Calculated properties

- α-cristobalite SiO2(101) slab with single (Q3) silanols at a coverage of 4.9 nm⁻², O atom (in C6H19HfInN3O2; bonded to H and In; accepting an H bond from O) of the adsorbed product of the step In-O-H* + Hf(NMe2)4 → In-O-Hf(NMe2)3* + HNMe2 (earlier: InMe3 binds at O-H and loses Me as CH4, then H2O replaces the grafted group's Me with OH, releasing CH4 (twice)), coverage 0.61 per nm²: r2SCAN+rVV10 (remark: the product may have lower forms) O–H bond length 0.96 Å, O–In bond length 2.03 Å, accepted H-bond length (H···acceptor, O donor) 1.77 Å, height relative to the topmost heavy atom of the surface before adsorption 1.7 Å